{"compound": "Mo2S3Se", "system": "two-dimensional crystal, in-plane ε_xx = ε_yy = +0.5%", "method": "Stillinger-Weber (force field)", "energy relative to the unstrained cell [meV/atom]": 0.583, "mean in-plane stress, positive in tension [N/m]": 0.635}
{"compound": "HfO6Pb2Ti", "space_group": "P4/mmm", "method": "PBE", "theoretical smallest direct gap [eV]": 1.689}